Simulation summary

zinc blende beryllium selenide / GW (G0W0 from PBEsol) / calculated bandgap: 3.64 eV [lab value: band gap = 4.2 eV]
ordered Si0.25Ge0.75S2 (space group C2, monoclinic) / HSE06@PBE / calculated max. energy gap near EF: 2.568 eV / calculated energy gap between occupied and unoccupied states: 2.568 eV
ordered GeSe0.5Te0.5 (space group P2_1/m, monoclinic) / rev-vdW-DF2 / mean interlayer d-spacing: 11.74 Å
InGa2N3 (space group Cmc21), (100) surface, 14.9 Å film / PBEsol / calculated smallest direct gap: 1.169 eV
vanadium diselenide (space group P-3m1, trigonal), nanosheet, 1-layer slab / r²SCAN / density of states N(E) averaged over approximately EF ± 0.2 eV: 0.444 states/eV per atom / spin polarisation in the vicinity of the Fermi level: 38.29 % / max. atomic spin moment ms: 1.167 μ_B
KRbSn2O3 (space group R-3m, rhombohedral) / PBE (remark: doubtful: it includes the strain energy of another functional's geometry) / ΔEf: -1.40 eV/atom
Pb2SeTe (space group R-3m), (11-20) surface, 4.5 Å film / HSE06 / ionisation energy: 5.23 eV
CrTaTe4 (space group Pmn2_1, orthorhombic), nanosheet, 1-layer slab / r²SCAN+rVV10 / workfunction: 4.71 eV
HfSnO4 (space group C2/m) / PBE / calculated bandgap: 3.14 eV
NbWS3Se (space group P3m1, trigonal), substitutional zirconium on the niobium site, 1 of 4 replaced / PBE+D3(BJ) / ΔE_sub: -0.25 eV
NbMoB4 (space group Pmmm, orthorhombic), neutral niobium-on-molybdenum antisite defect, 24-atom supercell / PBEsol / mean radial displacement of the defect's first coordination shell (positive outward): 0.007 Å / largest displacement of a host atom: 0.008 Å
A15 Nb3Ga (space group Pm-3n), neutral Ga vacancy, 32-atom cell, Nb-rich / PBE / defect formation enthalpy ΔHf: 3.04 eV
Hf2ZrTiO8 (space group Pm, monoclinic), neutral missing hafnium atom (site 1 of 2), 24-atom supercell / PBEsol / calculated max. energy gap near EF: 2.663 eV / calculated energy gap between occupied and unoccupied states: 2.663 eV
PbSnTe2 (space group P-1), neutral Sn-on-Pb antisite, 32-atom cell, from the pure elements / PBEsol (remark: doubtful: it includes the strain energy of another functional's geometry) / defect formation enthalpy ΔHf: 0.23 eV
PtNi5 (100) surface (space group C2/m, monoclinic), 18.4 Å thick layer / SevenNet-l3i5 (machine-learned potential) / surface energy per unit area: 2.20 J m-2
PdAuSn8, (010) surface slab, thickness t ≈ 12 Å (ordered-cell indices), In substitution at the outermost Sn sites / PBE / workfunction: 3.95 eV
C49 zirconium disilicide / LAK / density of states N(E) averaged over approximately EF ± 0.4 eV: 0.220 states/eV per atom
MoSSe (space group P-1), Sn substituting for Mo (site 1 of 2), 1 in 8 / PBE+D3(BJ) (remark: doubtful: the moment doesn't fit the electron count, so bands are partly filled on this k-mesh) / total spin moment per cell: 1.199 μ_B / max. atomic spin moment ms: 0.237 μ_B
PdTaNbS6 (space group Cm, monoclinic), nanosheet, 2-layer stack / PBE+D3(BJ) / cleaving energy: 0.54 J m-2
Ti5NbN6 (space group C2/m) / rev-vdW-DF2 / calculated bandgap: 0.00 eV
Sb4S3Se3 (space group Pm) / PET-MAD-S 1.6+D3(BJ) (machine-learned potential) / ΔEf: -0.33 eV/atom
CoNi3Si8 (space group Pm-3m, cubic), neutral missing nickel atom, relative to the pure elements, supercell of 24 atoms / PBEsol / defect formation enthalpy ΔHf: 2.62 eV
InAl2P2As (11-20) surface (space group P3m1, trigonal), 8.0 Å thick layer / r²SCAN / calculated bandgap: 1.64 eV
BaCdSbF (space group P4/nmm), (100) surface, 9.3 Å film / PBE / surface energy per unit area: 0.46 J m-2